Simulation summary

Q: What does r2SCAN give for a freestanding NW (wire axis ∥ [110], D = 0.96 nm) of zirconium trialuminide (space group #139) (D0₂₃ structure, repeat unit Al18Zr6 (24 atoms))?
A: The share of the bulk's bonds lost in the ideal cut (bonds of up to 3.4 Å) is 28 % and the share of undercoordinated atoms in the ideal cut is 75 %.

Q: What does r2SCAN give for a freestanding NW (wire axis ∥ [110], D = 2.05 nm) of gold (space group #225) (55 atoms per unit cell)?
A: The share of the bulk's bonds lost in the ideal cut (bonds of up to 3.5 Å) is 13 % and the share of undercoordinated atoms in the ideal cut is 42 %.

Q: What does r2SCAN give for a freestanding NW (wire axis ∥ [111], D = 0.87 nm) of ruthenium monosilicide (space group #221) (24 atoms per unit cell, composition Ru12Si12)?
A: The share of the bulk's bonds lost in the ideal cut (bonds of up to 3.03 Å) is 29 % and the share of undercoordinated atoms in the ideal cut is 75 %.

Q: What does r2SCAN give for a freestanding NW (wire axis ∥ [2-1-10], D = 0.59 nm) of niobium disilicide (space group #180) (9 atoms per unit cell, composition Nb3Si6)?
A: The share of the bulk's bonds lost in the ideal cut (bonds of up to 3.14 Å) is 40 % and the share of undercoordinated atoms in the ideal cut is 100 %.